Relaxed structures from a DFT study of the reaction SiH3Cl* → SiH3* + Cl* on Si-terminated C54-TiSi2(111) precovered with 3.7 N(CH3)2 per nm²

They can include metastable forms and reference structures, such as a clean host or a free molecule. Learned potentials proposed many of the starting structures, and made any amorphous part.

A slab (C10H30N5Si48Ti24), relaxed in rev-vdW-DF2 with the first 30 atoms held:
117
Lattice="11.8869 0 0 -3.2621 11.4608 0 0 0 25" pbc="T T F"
Si 0.07 2.651 6
Si 6.014 2.651 6
Si 2.945 6.471 6
Si 8.889 6.471 6
Si -0.123 10.292 6
Si 5.82 10.292 6
Si 3.042 1.896 6.934
Si 8.986 1.896 6.934
Si -0.026 5.716 6.934
Si 5.917 5.716 6.934
Si 2.849 9.536 6.934
Si 8.792 9.536 6.934
Ti 5.072 0.384 7.256
Ti 11.016 0.384 7.256
Ti 2.004 4.204 7.256
Ti 7.947 4.204 7.256
Ti -1.065 8.024 7.256
Ti 4.879 8.024 7.256
Ti -0.968 3.448 8.19
Ti 4.975 3.448 8.19
Ti 1.907 7.269 8.19
Ti 7.85 7.269 8.19
Ti -1.162 11.089 8.19
Ti 4.782 11.089 8.19
Si 1.062 1.936 8.512
Si 7.005 1.936 8.512
Si 3.937 5.757 8.512
Si 9.88 5.757 8.512
Si 0.868 9.577 8.512
Si 6.812 9.577 8.512
Si 9.929 1.204 9.445
Si 3.788 8.841 9.443
Si 3.993 1.191 9.45
Si 0.926 5.03 9.455
Si 6.864 5.021 9.453
Si -2.136 8.847 9.462
Si 2.935 3.444 9.723
Si 8.863 3.464 9.743
Si -0.144 7.278 9.739
Si 5.805 7.273 9.72
Si 2.734 11.095 9.713
Si 8.677 11.091 9.708
Si -0.043 2.712 10.558
Si 5.904 2.725 10.578
Si 2.83 6.525 10.576
Si 8.785 6.556 10.582
Si -0.246 10.324 10.575
Si 5.683 10.317 10.579
Ti 2 1.198 11.149
Ti 7.949 1.171 11.127
Ti -1.069 5.012 11.128
Ti 4.876 5.021 11.135
Ti 1.799 8.819 11.108
Ti 7.741 8.846 11.134
Ti 4.965 0.389 11.898
Ti 10.875 0.355 11.861
Ti 1.914 4.225 11.889
Ti 4.754 8.026 11.883
Ti 7.86 4.193 12.022
Ti -1.154 8.049 11.985
Si 3.938 2.748 12.24
Si 9.964 2.7 12.209
Si 0.921 6.533 12.209
Si 6.817 6.575 12.228
Si 3.724 10.329 12.211
Si -2.248 10.376 12.206
Si 6.249 2.332 12.925
Si 9.161 6.187 12.929
Si 0.099 10.216 12.95
Si 0.349 2.365 13.048
Si 3.214 6.326 13.148
Si 5.925 10.333 13.173
N 7.089 3.408 14.117
N -1.947 7.33 14.107
H 8.263 8.626 14.244
H 5.489 4.794 14.298
H 8.607 1.954 14.481
H -0.385 5.945 14.513
H 2.403 1.153 14.575
N 0.664 2.322 14.784
C 6.272 4.336 14.915
N 3.314 6.112 14.884
C 9.074 8.241 14.875
N 5.868 10.413 14.931
C 8.045 2.733 15.016
H 1.828 4.635 14.951
C -0.942 6.745 15.018
H 7.845 11.131 15.035
H 4.868 7.512 15.1
H 3.853 9.837 15.123
H -0.952 3.575 15.238
H -2.218 9.093 15.245
H 6.916 5.135 15.322
H -0.224 7.525 15.328
C 1.747 1.552 15.364
H 8.758 3.476 15.412
C 2.473 5.208 15.633
C 4.199 6.895 15.72
H 8.629 7.716 15.743
C 4.662 10.274 15.724
C 6.983 10.943 15.694
C -0.2 2.96 15.754
H 5.793 3.804 15.759
H 7.512 2.269 15.868
H -1.43 6.329 15.92
H 1.358 0.694 15.951
H 2.361 2.173 16.044
H 4.315 11.258 16.099
H 9.974 0.438 16.186
H 3.082 4.484 16.212
H 11.158 2.219 16.384
H 0.376 3.616 16.434
H 1.83 5.753 16.356
H 4.823 6.242 16.361
H 3.628 7.565 16.392
H 7.292 10.239 16.493
H 4.838 9.627 16.604
